Computed values

Task: estimate the LDA result for SnS2 (I-42d) (-3% biaxial strain in the (100) plane).
Answer: E_strained − E_unstrained 7.731 meV per atom and ⟨σ∥⟩ (tension positive) -1.640 GPa

Q: What does PET-MAD-S 1.6 (machine-learned potential) give for ordered Mg0.25Zn0.75O (#156) ((0001) in-plane biaxial strain of -3%)?
A: The E_strained − E_unstrained is 15.32 meV per atom and the ⟨σ∥⟩ (tension positive) is -7.079 GPa.

Task: estimate the RPBE result for ScInO3 (#155) ((0001) in-plane biaxial strain of -1.5%).
Answer: E_strained − E_unstrained 5.575 meV per atom and ⟨σ∥⟩ (tension positive) -4.597 GPa

Task: estimate the GFN1-xTB (tight binding) result for Ge3Si (R-3m) (+1.5% biaxial strain in the (0001) plane, other dimensions held).
Answer: E_strained − E_unstrained 5.448 meV per atom and ⟨σ∥⟩ (tension positive) 2.355 GPa

Task: estimate the bond-order (force field) result for cadmoselite (CdSe) (biaxially strained by +1.6% in the (0001) plane, cell otherwise fixed).
Answer: E_strained − E_unstrained 5.241 meV per atom and ⟨σ∥⟩ (tension positive) 1.834 GPa

Q: What does PET-OMat-S+D3(BJ) (machine-learned potential) give for alpha-LiAlO2 (-1.5% axial strain along [0001] at fixed cross-section)?
A: The E_strained − E_unstrained is 1.632 meV per atom and the stress along the uniaxial loading direction (positive for tension) is -4.422 GPa.

Q: What does PBEsol give for ordered CdS0.5Se0.5 (#156) (biaxially strained by -4.5% in the (0001) plane, cell otherwise fixed)?
A: The E_strained − E_unstrained is 47.96 meV per atom and the ⟨σ∥⟩ (tension positive) is -6.883 GPa.

Task: estimate the CHGNet 0.3.0 (machine-learned potential) result for TiO2 (anatase) (uniaxial strain ε = +0.5% along [110]).
Answer: E_strained − E_unstrained 0.099 meV per atom and stress along the uniaxial loading direction (positive for tension) 0.524 GPa